densified vitreous SiO2, one H2 molecule, diffusion bottleneck of a single cell, in an Si6O6 ring, centered 1.82 Å from the closest atom of the guest-free glass, closest contact d(H–O) = 2.25 Å
functional: r2SCAN on r2SCAN+rVV10 geometries
remark: not checked against measurements; the glass is a bond-switching model
bottleneck energy of the easiest permeation path through the glass, relative to the permeant in vacuum: 0.80 eV
percolation barrier for diffusion through the glass, measured from the deepest site: 0.79 eV